Calculated properties

compound  case  functional  remark  Cu-Cu bond length (min) [Å]  longest Cu–Cu bond [Å]  bond length between surface Cu and adsorbate C [Å]
adsorbate-free Cu(111)  surface Cu atom (bonded to 9 Cu, and to C of the adsorbate; level with the adsorbate-free surface's top heavy atom; one of 3 alike) beside the adsorbed product of the step NMe2* → NMe* + CH3* (earlier: NMe2 is adsorbed alone), adsorbed at an areal density of 1.14/nm²  r²SCAN+rVV10  the product may have lower forms  2.48  2.55  2.22